{"formula": "ScSeS", "sg": "P-1, #2", "xc": "GW (G0W0 from r2SCAN)", "calculated band gap [eV]": 2.17}
{"formula": "Cu3BSe4", "sg": "I-42m, #121", "xc": "r2SCAN meta-GGA", "absorption of a small sphere in water (400 to 700 nm) [μm²/μm³]": 18, "absorption of a small sphere in water (700 to 1350 nm) [μm²/μm³]": 22}
{"formula": "TiGeO3", "sg": "I4/m, #87", "xc": "GW (G0W0 from r2SCAN)", "calculated band gap [eV]": 3.39}
{"formula": "Rh2Cu5", "sg": "C2/c", "xc": "r2SCAN meta-GGA", "interband ε2 (0.5 eV)": 100, "interband ε2 (0.75 eV)": 62, "interband ε2 (1 eV)": 49, "interband ε2 (1.25 eV)": 41, "interband ε2 (1.5 eV)": 38, "interband ε2 (2 eV)": 26}
{"formula": "KMgH2F", "sg": "P4/mmm", "xc": "r2SCAN meta-GGA", "hole mass (in the ab plane) [m_e]": 0.57, "hole mass (along c) [m_e]": 2.1}
{"formula": "Mn3Pd4Ge", "sg": "I4/mmm, #139", "xc": "r2SCAN meta-GGA", "mean Bader basin volume (Mn) [Å³]": 11.3, "mean Bader basin volume (Pd) [Å³]": 17.4, "mean Bader basin volume (Ge) [Å³]": 14.8}
{"formula": "chiolite-type Na5Fe3F14", "sg": "P4/mnc, #128", "xc": "r2SCAN+U shifted to the HSE06 gap", "onset of direct absorption at 1 per μm [eV]": 4.96, "calculated onset above band gap [eV]": 0.19, "onset of direct absorption at 10 per μm [eV]": 6.14, "direct absorption at 589 nm [per μm]": 0.00, "efficiency of an ideal solar cell 0.5 μm thick by direct absorption [%]": 0.0}
{"formula": "TiVGaC", "sg": "P-3m1, #164", "xc": "r2SCAN meta-GGA", "unscreened plasma energy of free electrons [eV]": 2.67, "least unscreened plasma energy over polarisations [eV]": 2.49, "lowest plasmon [eV]": 17.44, "sunlight absorbed by an opaque piece [%]": 47, "daylight through a 10 nm film [%]": 21, "width of hyperbolic range [eV]": 0.00}